| crystal | case | functional | remark | shortest bond length Co-C [Å] | longest bond length Co-C [Å] | shortest bond length Co-Pt (to the surface) [Å] | longest bond length Co-Pt (to the surface) [Å] | height above the adsorbate-free surface's top heavy atom [Å] |
|---|---|---|---|---|---|---|---|---|
| bare Pt(111) | Co atom (in C5H5Co; bonded to 5 C, and to 3 Pt of the surface) of the adsorbed product of the step Co(C5H5)(CO)* → Co(C5H5)* + CO* (earlier: CoCp(CO)2 dissociates at its bond to CO), coverage 0.94 per nm² | r²SCAN+rVV10 | the program warned about the relaxation's electronic state; the product may have lower forms | 2.04 | 2.05 | 2.42 | 2.54 | 1.9 |